pair of neutral Y and La atoms in vacuum, lowest-energy electronic solution found, vs. two non-interacting atoms by scalar-relativistic PBE0 (remark: not checked against measurements) → interatomic potential at 2.4 Å -1.358 eV
beta-silicon nitride in P6_3/m, No. 176, point defect As_Si, charge -2, spin 1/2, about C1 symmetry, nucleus: Si with 4 N at 1.70 to 1.76 Å, 2.91 Å from the atom with the most spin by DD-PBE0 on HSE06 geometries (remark: this charge is never the stable one; the isotropic part lacks core polarization) → ²⁹Si Fermi contact term -18.0 MHz, anisotropic ²⁹Si hyperfine constant b (A∥ = a + 2b) -1.19 MHz
hexagonal gallium(III) nitride, point defect Rh_i, overall spin moment 1 μB when the defect charge is 0, 0 μB when it is -1, metastable arrangement when it is 0 by HISS (remark: such values missed their lab check) → E(q = 0, R_eq of q = -1) − E(q = 0, R_eq of q = 0) 0.64 eV, Huang–Rhys factor for lattice relaxation after the charge-state change -1 → 0, evaluated in charge state 0 30, effective phonon energy ħΩ in charge state 0, along the 0/-1 configuration coordinate 17 meV, E(q = -1, R_eq of q = 0) − E(q = -1, R_eq of q = -1) 0.88 eV, Huang–Rhys factor for lattice relaxation after the charge-state change 0 → -1, evaluated in charge state -1 40, effective phonon energy ħΩ in charge state -1, along the 0/-1 configuration coordinate 19 meV
bare (0001) surface of α-Al2O3, intact adsorbed SiHMe3, adsorption density 0.73 nm⁻² by r2SCAN on r2SCAN+rVV10 geometries (remark: at best metastable, as a reacted form is lower) → change in the vacuum energy level from the adsorbate-free to the adsorbate-covered surface -0.57 eV